First-principles data

At the DFT-PBEsol level, the band of the symmetric Ti-O stretch of O bonded to three Ti (the highest in wavenumber of 3 such; one mode per cell) on TiN(111), with a full layer of O in the places of the next N (simulation cell of 0.9 nm²) (remark: such values missed their lab check in r2SCAN+rVV10; an idealized termination) shows a harmonic frequency of 596 cm-1.
At the ωB97X-D3(BJ) level, gaseous CH2Br⁺ (singlet, cation of: bromomethyl radical) shows a harmonic vibrational wavenumber (mode 1 of 6, in increasing order) of 911 cm-1, a harmonic vibrational wavenumber (mode 2 of 6, in increasing order) of 982 cm-1, a harmonic vibrational wavenumber (mode 3 of 6, in increasing order) of 1117 cm-1, a harmonic vibrational wavenumber (mode 4 of 6, in increasing order) of 1464 cm-1, a harmonic vibrational wavenumber (mode 5 of 6, in increasing order) of 3129 cm-1 and a harmonic vibrational wavenumber (mode 6 of 6, in increasing order) of 3265 cm-1.
At the rev-vdW-DF2 level, the band of the N-H stretch of hydrogen-bonded NH2 bonded to two Si (the higher in wavenumber of 2 such; one mode per cell) at the reacting site before the step N-MoCl4* + NH3 → N-MoCl3(NH2)* + HCl (earlier: MoCl5 binds at N-H and loses Cl as HCl; one surface proton had also moved) on β-Si₃N₄(0001) with 6.0 NH₂/nm² and 6.0 NH/nm² (simulation cell of 1.5 nm²) (remark: such values missed their lab check in r2SCAN+rVV10) shows a harmonic frequency of 3055 cm-1.
According to DFT-PBEsol, the band of the antisymmetric Hf-N stretch of N bonded to two C and Hf (mixed with the rock of CH3 bonded to N; 2 modes per cell) at the reacting site after the step Ge-H* + Hf(NMe2)4 → Ge-Hf(NMe2)3* + HNMe2 on H-terminated Ge(100)-(2×1) (one H per dimer atom) (simulation cell of 1.3 nm²) (remark: the product may have lower forms) has an intensity-weighted centroid of the harmonic frequencies of 531 cm-1.
According to DFT-PBEsol, the band of the umbrella of SiH3 bonded to Si (one mode per cell) at the reacting site after the step SiH2(g) + H* → SiH3* (at a surface Si atom at a step's edge; with very narrow terraces) on H-passivated 4H-SiC(0001̄) with single-bilayer steps (simulation cell of 2.6 nm²) (remark: the product may have lower forms) has a harmonic frequency of 831 cm-1.
At the DFT-PBEsol level, the band of the rock of CH3 bonded to Si (mixed with the antisymmetric Si-C stretch of CH3 bonded to Si; the 3rd highest in wavenumber of 3 such; 3 modes per cell) at the reacting site after the step O-H* + SiMe3(NMe2) → O-SiMe3* + HNMe2 on (111)-oriented bixbyite In₂O₃ with a hydroxylated surface (bridging OH: 3.4 nm⁻²) (simulation cell of 1.8 nm²) (remark: such values missed their lab check in r2SCAN+rVV10; the product may have lower forms) shows an intensity-weighted centroid of the harmonic frequencies of 654 cm-1.
According to DFT-r2SCAN, a pair made of titanium on the hafnium site and interstitial hydrogen in zircon-type HfSiO₄ (charge +1, C1 symmetry, local vibrational mode: the 4th highest of 4, in a phonon gap) (remark: its lab check passed, but had no case like this) has a harmonic vibrational frequency of 741 cm-1.
At the DFT-r2SCAN level, a pair made of magnesium on the silicon site and interstitial hydrogen in alpha-quartz SiO₂ (space group #154) (charge -1, C1 symmetry, local vibrational mode: the highest of 3, mainly a stretch of O-H) shows a harmonic vibrational frequency of 3481 cm-1, a harmonic mode frequency ω (72-site supercell, Brillouin zone sampled at one point) of 3613 cm-1, a harmonic vibrational frequency of the deuterated defect (H → D) of 2534 cm-1 and a harmonic wavenumber after ¹⁶O → ¹⁸O isotopic substitution of one oxygen atom 0.98 Å from the defect's hydrogen of 3470 cm-1.
According to r²SCAN+rVV10, the band of the scissor of SiH2 bonded to two Si (one mode per cell) at the reacting site after the step SiH2(g) → SiH2* (at the two atoms of one dimer (bare Si and bare Si)) on Si(001)-2×1 surface without adsorbates (simulation cell of 2.4 nm²) (remark: the product may have lower forms) has a harmonic frequency of 880 cm-1 and a harmonic wavenumber after deuteration (H → D) of 645 cm-1.
According to RPBE at r²SCAN's lattice, a pair made of the gallium vacancy and interstitial hydrogen in indium gallium zinc oxide (InGaZnO₄) (space group #10) (Ga and Zn ordered in rows, charge -2, Cs symmetry, local vibrational mode: the highest of 3, mainly a stretch of O-H) has a harmonic vibrational frequency of 3275 cm-1.
At the DFT-HSE06 level, a pair made of magnesium on the boron site and interstitial hydrogen in h-BN (at the measured lattice, charge 0, Cs symmetry, local vibrational mode: the only one, mainly a stretch of N-H) shows a harmonic vibrational frequency of 3399 cm-1.
According to DFT-r2SCAN, interstitial hydrogen in CuAu-I ordered In₀.₅Ga₀.₅As (space group #115) (In and Ga in alternate (001) planes (the real alloy is mostly random), charge +1, Cs symmetry, local vibrational mode: the 2nd highest of 3, a bend or wag of H across its bond to As) (remark: less sure, as it changed much in a smaller cell) has a harmonic vibrational frequency of 464 cm-1 and a harmonic vibrational frequency of the deuterated defect (H → D) of 338 cm-1.
At the DFT-r2SCAN level, a pair made of beryllium on the gallium site and interstitial hydrogen in wurtzite GaN (charge 0, C3v symmetry, local vibrational mode: the 4th highest of 5, in a phonon gap) (remark: its lab check passed, but had no case like this) shows a harmonic vibrational frequency of 456 cm-1, a harmonic vibrational frequency of the deuterated defect (H → D) of 451 cm-1 and a mode wavenumber in the harmonic approximation (one N 1.01 Å from the defect's H labelled as ¹⁵N rather than ¹⁴N) of 451 cm-1.
At the ωB97X-D3(BJ) level, gaseous As(O)H⁻ (doublet, anion of: hydridooxoarsenic) shows a harmonic vibrational wavenumber (mode 1 of 3, in increasing order) of 807 cm-1, a harmonic vibrational wavenumber (mode 2 of 3, in increasing order) of 862 cm-1 and a harmonic vibrational wavenumber (mode 3 of 3, in increasing order) of 1866 cm-1.
At the PBEsol at r²SCAN's lattice level, a pair made of the aluminum vacancy and interstitial hydrogen in sapphire (Al₂O₃) (charge -2, C1 symmetry, local vibrational mode: the highest of 3, mainly a stretch of O-H) shows a harmonic vibrational frequency of 3166 cm-1.
According to DFT-PBEsol, the band of the torsion of OH bonded to Hf (one mode per cell) at the reacting site before the step O-H* + HfBr4 → O-HfBr3* + HBr on hydroxylated m-HfO₂(1̄11) surface (OH coverage: 2.3 nm⁻² terminal, 2.3 nm⁻² bridging) (simulation cell of 1.3 nm²) (remark: such values missed their lab check in r2SCAN+rVV10) has a harmonic frequency of 538 cm-1.
At the PBEsol at r²SCAN's lattice level, a pair made of iron on the gallium site and interstitial hydrogen in beta-Ga₂O₃ (charge +1, at a 6-fold site of Ga, Cs symmetry, local vibrational mode: the highest of 3, mainly a stretch of O-H) (remark: rough, as the stretch pulls hard on its neighbours) shows a harmonic vibrational frequency of 1580 cm-1.
According to rev-vdW-DF2, the band of the antisymmetric deformation of CH3 bonded to Si (mixed with the antisymmetric deformation of CH3 bonded to Al and Si; 4 modes per cell) at the reacting site after the step SiMe3(NMe2) → SiMe3* + NMe2* on bare AlN(10-10) (simulation cell of 0.9 nm²) (remark: the product may have lower forms) has an intensity-weighted centroid of the harmonic frequencies of 1394 cm-1.
At the ωB97X-D3(BJ) level, gaseous MgFCl (name: chlorofluoromagnesium) shows a harmonic vibrational wavenumber (mode 1 of 4, in increasing order) of 135 cm-1, a harmonic vibrational wavenumber (mode 2 of 4, in increasing order) of 141 cm-1, a harmonic vibrational wavenumber (mode 3 of 4, in increasing order) of 408 cm-1 and a harmonic vibrational wavenumber (mode 4 of 4, in increasing order) of 793 cm-1.
According to ωB97X-D3(BJ), gaseous SiHBr2 (name: dibromosilyl radical) has a harmonic vibrational wavenumber (mode 1 of 6, in increasing order) of 116 cm-1, a harmonic vibrational wavenumber (mode 2 of 6, in increasing order) of 408 cm-1, a harmonic vibrational wavenumber (mode 3 of 6, in increasing order) of 481 cm-1, a harmonic vibrational wavenumber (mode 4 of 6, in increasing order) of 630 cm-1, a harmonic vibrational wavenumber (mode 5 of 6, in increasing order) of 736 cm-1 and a harmonic vibrational wavenumber (mode 6 of 6, in increasing order) of 2217 cm-1.
According to ωB97X-D3(BJ), gaseous PH2⁺ (singlet, cation of: phosphorus dihydride) has a harmonic vibrational wavenumber (mode 1 of 3, in increasing order) of 1147 cm-1, a harmonic vibrational wavenumber (mode 2 of 3, in increasing order) of 2441 cm-1 and a harmonic vibrational wavenumber (mode 3 of 3, in increasing order) of 2452 cm-1.
At the r²SCAN+rVV10 level, the band of the bend of OH bonded to two Zr (the lower in wavenumber of 2 such; one mode per cell) at the reacting site before the step O-H* + MoO2Cl2 → O-MoO2Cl* + HCl on hydroxylated (1̄11) face of monoclinic-phase ZrO₂ with bridge-bonded OH at an areal density of 4.5 nm⁻² (simulation cell of 1.3 nm²) (remark: such values missed their lab check in r2SCAN+rVV10) shows a harmonic frequency of 710 cm-1 and a harmonic wavenumber after deuteration (H → D) of 520 cm-1.
At the ωB97X-D3(BJ) level, gaseous TiF2Cl (name: chlorodifluorotitanium) shows a harmonic vibrational wavenumber (mode 1 of 6, in increasing order) of 107 cm-1, a harmonic vibrational wavenumber (mode 2 of 6, in increasing order) of 131 cm-1, a harmonic vibrational wavenumber (mode 3 of 6, in increasing order) of 174 cm-1, a harmonic vibrational wavenumber (mode 4 of 6, in increasing order) of 448 cm-1, a harmonic vibrational wavenumber (mode 5 of 6, in increasing order) of 716 cm-1 and a harmonic vibrational wavenumber (mode 6 of 6, in increasing order) of 768 cm-1.
According to ωB97X-D3(BJ), gaseous SnOBr2 (name: dibromooxotin) has a harmonic vibrational wavenumber (mode 1 of 6, in increasing order) of 82 cm-1, a harmonic vibrational wavenumber (mode 2 of 6, in increasing order) of 128 cm-1, a harmonic vibrational wavenumber (mode 3 of 6, in increasing order) of 141 cm-1, a harmonic vibrational wavenumber (mode 4 of 6, in increasing order) of 273 cm-1, a harmonic vibrational wavenumber (mode 5 of 6, in increasing order) of 292 cm-1 and a harmonic vibrational wavenumber (mode 6 of 6, in increasing order) of 864 cm-1.